First-principles data

Crystal  Symmetry  System  Method  Remark  Calculated E$_{g}$^dir [eV]
tetrafluoromethane phase II  -  under 1 GPa pressure  HSE06+D3  -  12.16
Al$_{2}$Ga$_{2}$NSb$_{3}$  C2, #5  -  HSE06  -  0.614
B7As3Sb4  R3  -  HSE06  doubtful: the k-points may have missed a band edge, or a crossing of bands  2.675
C$_{4}$H$_{5}$N$_{3}$O$_{2}$  P1, #1  under 1.5 GPa pressure  HSE06+D3(BJ)  -  3.365
Cl$_{6}$NaSbSr  P312, #149  -  LDA  -  3.237
Cs$_{2}$SnF$_{6}$ (cesium hexafluorostannate)  Fm$\bar{3}$m, #225  -  SCAN  -  6.694
GeSi12C  R3m  +1% biaxial strain in the (0001) plane  GFN1-xTB (tight binding)  doubtful: the gap is so narrow that the bands may be crossed or inverted  0.289
Pb$_{3}$O$_{4}$ (lead(II,IV) oxide)  P4$_{2}$/mbc, #135  uniaxial [110] strain of -3.6%  GW (G0W0 from r2SCAN)  -  2.253
Mg$_{3}$Se$_{2}$Te  Immm, #71  (010) in-plane biaxial strain of -2%  RS-DDH  -  1.753
Bi3SbO2S4  Cm  at 4.5 GPa  PBEsol  -  0.898
hexagonal soda ash  -  -1.5% biaxial strain in (0001), no Poisson relaxation  GW (G0W0 from PBE)  -  6.006
Br$_{2}$I$_{4}$Sn$_{3}$  P$\bar{3}$m1, #164  under 4 GPa pressure  vdW-DF-cx  -  1.356
Se$_{2}$SnSr  Pmc2$_{1}$, #26  -  PBEsol  doubtful: the gap is so narrow that the bands may be crossed or inverted  0.136
SbSe2  C2/m  -  LDA  -  0.671
Bi$_{2}$CdO$_{6}$  P$\bar{3}$1m, #162  -  HSE06  -  1.515
RbSc5Te4Se4  Cm  +2.4% biaxial strain in the (001) plane  r²SCAN  -  1.167